DFT results

According to r²SCAN, a vacant N site in beta-trisilicon tetranitride (in its lowest form at each charge) (remark: not checked against measurements) has a relaxation volume (charge -1, Fermi level at the valence band top) of -2.6 Å³, a relaxation volume (charge -1, Fermi level at the conduction band bottom) of -4.9 Å³, a slope of the formation energy with tensile biaxial strain in the (001) plane (charge -1, Fermi level at the valence band top) of 283 meV/%, a slope of the formation energy with tensile strain under uniaxial stress along [100] (charge -1, Fermi level at the valence band top, minimum over orientations) of 17 meV/% and a slope of the formation energy with tensile strain under uniaxial stress along [100] (charge -1, Fermi level at the valence band top, maximum over orientations) of 148 meV/%.
According to DD-RSH-CAM, a B interstitial defect in ordered Hf0.5Zr0.5O2 in Cmmm, no. 65 (remark: a lower state may be missing; a charge may not be stable; the carriers may be the host's own; this method missed its lab check) has a transition level above valence band (-3/-4) of 5.88 eV and a transition level below conduction band (-3/-4) of 0.57 eV.
At the r2SCAN-D4//ωB97X-D3(BJ) level, the gas-phase dissociation InBr3(NHMe2) → InBr2(NHMe2) + Br (remark: not checked against measurements) shows a bond dissociation energy at 0 K of 3.47 eV.
According to LC-ωPBE-D3(BJ)/SMD//B3LYP-D4, the aqueous reaction Si(NHSiH3)2(OH)-NHSiH3 + H2F3⁻ (Si–N scission, SiN_x cluster model) (3 further explicit waters, etchant at 1 mol/L, associative path) (remark: this method missed its lab check; ωB97M-V's Si-N barriers are far below those from measured etch rates) has a Gibbs energy barrier at 25 °C (largest rise from the reactants or any minimum reached first) of 46.6 kJ/mol and a log10 of the Eyring rate per bond in s⁻¹ (25 °C, 1 mol/L of etchant) of 4.6.